First-principles data

We ran WC on LuMgNO (P4/mmm, tetragonal) and found that its computed band gap is 0.78 eV.

We ran BEEF-vdW on LiVSe3 (Cm, monoclinic) and found that its mean electron effective mass is 1.84 m_e.